Simulation summary

| crystal | system | method | remark | segregation energy at the most stable site, relative to an interstitial site in bulk Cu (negative = favorable segregation) [eV] |
|---|---|---|---|---|
| Cu (fcc) sigma-3 (112)[1-10] symmetric tilt grain boundary containing H | Γ = 1/0.63 atoms/nm² | RPBE | the same calculation in r2SCAN missed its lab check | -0.05 |